| crystal | space group | case | functional | electronic density of states near the Fermi level (within about 0.4 eV) [states/eV per atom] |
|---|---|---|---|---|
| SrAg3Al2 | P6/mmm | - | r²SCAN | 0.446 |
| B2 PdCu | - | lutetium-for-palladium substitution (LuPd), 1/16 substitution | r2SCAN+SOC | 0.414 |